In2MnFeO6 (P-6m2), +1.12% shear strain between [0001] and [1-100] | GGA-PBE | largest local magnetic moment (spin contribution): 3.943 μB | elastic strain energy: 0.365 meV per atom | shear stress τ: 0.855 GPa
Bi1 In1 Pd4 (#187) | SCAN | electronic DOS in a window of about ±0.2 eV centered on the Fermi energy: 0.498 states/eV per atom
La2TaNbO8 (P2), +0.5% uniaxial strain along [001] | GGA-PBEsol | average volume per atom: 14 Å^3/atom
GaAlN2 (P3m1), -0.8% biaxial strain in the (0001) plane | r2SCAN meta-GGA | elastic strain energy: 2.237 meV per atom | average of the two in-plane principal stresses (tension taken as positive): -3.905 GPa